{"formula": "clean W(110)", "case": "reaction MoO2(acac)2 → C10H13MoO6* + H* (by C-H scission; MoO2(acac)2 = bis(acetylacetonato)dioxomolybdenum) at a full inhibitor layer of acetic acid (bound by AcOH → C2H3O2* + ½ H2; 7.4 per nm²), less one molecule per cell,, slab cell with a surface area of 1.48 nm²", "xc": "rev-vdW-DF2//r2SCAN+rVV10", "remark": "not checked against measurements; a product has no bond to the surface, and might desorb", "E(adsorbed products) − E(separated reactants) [eV]": -0.20}